First-principles data

When clean monoclinic ZrO2(-111) substrate after GaCl3 adsorption (0.75 intact molecules per nm²) is calculated with r2SCAN+rVV10, the shortest bond from adsorbate Cl to surface Zr is 2.75 angstrom, the shortest bond from adsorbate Ga to surface O is 1.83 angstrom and the largest change in Ga-Cl bond length on adsorption is 0.197 angstrom.
When the reaction O-H* + O-Mn(EtCp)* → (O)2Mn* + EtCpH (later ligand exchange; following O-H* + Mn(EtCp)2 → O-Mn(EtCp)* + EtCpH; the grafted Mn is bonded to one O and one OH of the surface) on OH-covered a-SiO2 with 4.1 OH nm⁻² (lateral cell area of 1.45 nm²) is calculated with transition-state theory on r2SCAN+rVV10 (remark: this method missed its lab check on barriers; one patch of a glass that a learned potential made; the products lie above the transition state; the reference surface isn't in its lowest form), the log10 k (s⁻¹) for barrier crossing from the initial state of the path, 100 °C is 8.9, the log10 k (s⁻¹) for barrier crossing from the initial state of the path, 200 °C is 9.6, the log10 k (s⁻¹) for barrier crossing from the initial state of the path, 300 °C is 10.0 and the log10 k (s⁻¹) for barrier crossing from the initial state of the path, 400 °C is 10.3.
We ran RPBE on Mn substituting for Cu at the coincidence interface of Al-terminated θ-CuAl2(001) with Ti(0001) (one solute atom per 1.08 nm², matched at 3:15 surface cells, rotated by 15°, Ti strained by 0.1% and -3.6%) (remark: not checked against measurements; an idealized interface, with no sites tried inside the Ti; the partner has distorted; the interface was relaxed in a higher electronic state) and found that its lowest segregation energy, referenced to a substitutional site in bulk CuAl2 (negative values favour segregation) is -0.05 eV.
We ran r2SCAN molecular dynamics on the recoil ejection of F from the surface of fluorinated monoclinic HfO2(001), with 7.6 bridging F per nm², then modified (added HF: 0.9 per nm²) (1.06 nm² slab at 0 K, outermost F launched along the outward normal, 1 bond to substrate Hf) (remark: not checked against measurements; the fragment may still share charge with the slab where its flight was stopped) and found that its threshold energy for recoil ejection is 8.02 eV and its threshold recoil energy divided by the unrelaxed removal energy is 1.11.
We ran DFT-r2SCAN on Ru (space group Fm-3m) (in shear on (111) along [11-2], other stresses relaxed) (remark: past the first instability in r2SCAN) and found that its length of the most stretched Ru–Ru bond at 10.5% shear strain is 2.811 angstrom, its length of the most stretched Ru–Ru bond at 14% shear strain is 2.862 angstrom, its length of the most stretched Ru–Ru bond at 17.5% shear strain is 2.917 angstrom, its length of the most stretched Ru–Ru bond at 21% shear strain is 2.972 angstrom and its length of the most stretched Ru–Ru bond at 24.5% shear strain is 3.029 angstrom.
We ran r2SCAN+rVV10 on the band of the Hf-O stretch of O bonded to two Al and Hf (mixed with the Al-O stretch of O bonded to two Al and Hf; one mode per cell) at the reacting site after the step O-H* + HfBr4 → O-HfBr3* + HBr on hydroxylated α-Al2O3(0001) with a bridging OH density of 15.3 nm⁻² (A_cell = 1.4 nm²) (remark: the product may have lower forms) and found that its ⟨d⟩ of the stretching bonds is 1.969 angstrom, its k_∥ (Cartesian, interatomic, along the bond) is 15.2 eV/Å² and its participation of the named motion in the band is 50 %.
When a Ga atom (bonded to 5 O; 3.55 Å from the defect) at an O vacancy (charge +2; the missing O was bonded to 1 In and 2 Ga; nearest metals Ga at 2.4 Å, In at 2.5 Å, Ga at 3.4 Å, In at 3.4 Å and Ga at 3.4 Å) in non-crystalline In–Ga–Zn oxide with [In]:[Ga]:[Zn] = 2:3:1 is calculated with DFT-r2SCAN (remark: not checked against measurements; a learned potential made the glass; includes a lasting rearrangement of the glass; without the cell's charged background, about 0.2 eV higher per unit of positive charge; with the core hole its sign may differ), the initial-state Ga 1s binding energy relative to the average for gallium in the defect-free film is -0.01 eV and the defect-induced initial-state shift in the Ga 1s binding energy of the same atom is 0.16 eV.
When diffusion of the interstitial O in bulk Al3Sc is calculated with r2SCAN+rVV10 (remark: the same calculation in r2SCAN missed its lab check), the barrier to migration is 0.57 eV.